Calculated properties

Within rSCAN, InO₆TlV₂ (R3, #146) (remark: doubtful: it includes the strain energy of another functional's geometry) is found to have an energy of mixing from InVO3 and TlVO3 in the R-3 structure of -16.77 meV/atom.